Crystal & System & Theory & Remark & Energy change on filling the oxygen vacancy from ½N$_{2}$ (charge 0 before and -1 after, Fermi level at the conduction band edge, negative if favourable) [eV] & Energy change on filling the oxygen vacancy from ½N$_{2}$ (charge +2 before and -1 after, Fermi level at the conduction band edge, negative if favourable) [eV] \\
\hline
substitutional N at the O site in amorphous InGaZnO$_{4}$ & on a host O site, original nearest neighbours Ga (1.84 Å), Ga (1.88 Å) and Zn (2.03 Å) & DD-PBE0 & a learned potential made the glass; not checked against measurements, and a related check on crystals missed; one site in one model & -0.17 & -1.10 \\